Simulation summary

Formula & Space group & Case & Functional & Remark & Result \\
\hline
m-HfO$_{2}$ & - & interstitial Zr diffusion, path: the lowest for long-range travel along one line, charge +4 & DFT-r2SCAN & not checked against measurements & diffusion barrier 2.33 eV \\
surface Ca vacancy on Ca-terminated Al$_{4}$Ca(001) (I4/mmm phase) & - & most stable bulk-truncated termination & DFT-PBEsol & the same calculation in r2SCAN missed its lab check on pure metals' adatoms; this ideal face wouldn't be stable in equilibrium & E$_{m}$ 1.47 eV \\
W & No. 223 & vacancy-mediated Cu diffusion, substitutional on the W site, paired with V_W & PBEsol on r2SCAN geometries & not checked against measurements & E$_{m}$ (3D) 2.95 eV; energy of the highest solute–vacancy exchange transition state above the lowest-energy solute–vacancy pair 2.58 eV; vacancy–solute binding energy, positive for attraction 0.13 eV \\
AlNi & No. 221 & vacancy-mediated Ag diffusion, substitutional on the Ni site, paired with V_Ni & RPBE on r2SCAN geometries & not checked against measurements; an upper bound; activation energies built on it missed their lab check & E$_{m}$ (3D) 2.40 eV; energy of the highest solute–vacancy exchange transition state above the lowest-energy solute–vacancy pair 1.77 eV \\
AlN$_{2}$Ti & No. 141 & vacancy-mediated Mn diffusion, alloy with ordered site occupancy, diffusing atom at a N lattice site, forming a pair with a missing N atom & DFT-r2SCAN & not checked against measurements; a lower path may be missing; activation energies built on it missed their lab check & E$_{m}$ (3D) 3.35 eV; energy of the highest solute–vacancy exchange transition state above the lowest-energy solute–vacancy pair 3.35 eV \\
4H-CSi & - & interstitial Mg diffusion, path: the lowest for long-range travel within one plane, charge +2 & DFT-HSE06 & not checked against measurements & diffusion barrier 2.57 eV; migration volume (positive if pressure raises the barrier) 4.0 Å3; slope of migration energy vs. tensile biaxial strain in the (001) plane 87 meV/%; min. dE_m/dε over orientations (uniaxial stress ∥ [100], tensile ε > 0) 19 meV/%; upper limit over orientations of the slope of hopping barrier versus tensile strain, uniaxial loading along [100] 62 meV/% \\
Al adatom on the Ca-terminated C15 Al$_{2}$Ca(311) surface & - & most stable bulk-truncated termination & DFT-PBEsol & the same calculation in r2SCAN missed its lab check on pure metals' adatoms; a lower path may exist; this ideal face wouldn't be stable in equilibrium & migration barrier across [0$\bar{1}$1] 1.57 eV \\
Si adatom on the CuAl$_{2}$-type Ta$_{2}$Si(110) surface with mixed Si/Ta termination & - & most stable bulk-truncated termination & DFT-r2SCAN & this method missed its lab check on pure metals' adatoms; this ideal face wouldn't be stable in equilibrium & activation energy for migration along [001] 1.07 eV; migration barrier across [001] 1.07 eV \\
alpha-GaN & - & V$_{\mathrm{Ga}}$-mediated Mg$_{\mathrm{Ga}}$ diffusion, path: the lowest for long-range travel within one plane, charge -4 & DFT-HSE06 & the pair may not be bound; not checked against measurements & diffusion barrier 2.28 eV \\
alpha-Al2O3 & R-3c & Co migration by the interstitial mechanism, path: the lowest for long-range travel within one plane, charge +1 & DFT-PBEsol & not checked against measurements & diffusion barrier 2.86 eV; migration volume (positive if pressure raises the barrier) 5.4 Å3 \\
Mo & No. 229 & vacancy-mediated Cu diffusion, substitutional on the Mo site, paired with V_Mo & PBEsol on r2SCAN geometries & not checked against measurements & E$_{m}$ (3D) 1.20 eV; energy of the highest solute–vacancy exchange transition state above the lowest-energy solute–vacancy pair 0.48 eV; vacancy–solute binding energy, positive for attraction 0.18 eV \\
CTa$_{2}$ & No. 164 & interstitial Ru diffusion & DFT-r2SCAN & not checked against measurements; a lower, disordered structure isn't counted & E$_{m}$ in the (001) plane 2.30 eV; E$_{m}$ (3D) 3.21 eV; transition-state solution energy of Ru, highest saddle, vs. elemental bulk Ru 8.94 eV \\
AlRu & No. 221 & vacancy-mediated Mn diffusion, substitutional on the Al site, paired with V_Al & RPBE on r2SCAN geometries & not checked against measurements; activation energies built on it missed their lab check & E$_{m}$ (3D) 3.72 eV; energy of the highest solute–vacancy exchange transition state above the lowest-energy solute–vacancy pair 3.72 eV \\
MgO & Fm-3m & Na migration by the interstitial mechanism, path: the lowest for long-range travel, charge +1 & DFT-r2SCAN & not checked against measurements & diffusion barrier 0.34 eV \\
diamond-cubic Ge & No. 227 & interstitial Li diffusion, path: the lowest for long-range travel, charge +1 & DFT-HSE06 & - & diffusion barrier 0.46 eV \\
diffusion of the Sc vacancy along the coincidence interface of Al3Sc(111) with two sheets of graphene & - & cell matching 3:16, misorientation 30°, strain on graphene 1.8%/1.8% & r2SCAN+rVV10 & the same calculation in r2SCAN missed its lab check; an idealized interface & migration energy barrier in the [10$\bar{1}$] direction 1.67 eV; migration energy barrier in the [$\bar{1}$2$\bar{1}$] direction 1.67 eV; excess migration barrier over bulk for the easiest direction -2.22 eV; migration barrier in the easiest direction minus the bulk's, plus the segregation energy -2.22 eV \\